Compound & Space group & Case & Functional & Result \\
\hline
ordered In0.25Al0.75P0.25As0.75 & Pm & -1.6% uniaxial deformation along [001] & GFN1-xTB (tight binding) & mean atomic volume 22.4 Å³ per atom \\
CaFeOS & Cmcm & - & AM05 & magnetization M 0.99 μB per atom \\